DFT results

Task: estimate the MS-PBEl result for monoclinic ordered Sc0.5Al0.5BN2 [Pm, #6].
Answer: conduction-band effective mass 1.89 m_e

Task: estimate the DFT (PBEsol) result for rhombohedral InFeB2O6 [R-3, #148] (remark: not the ground state; doubtful).
Answer: conduction-band effective mass 3.18 m_e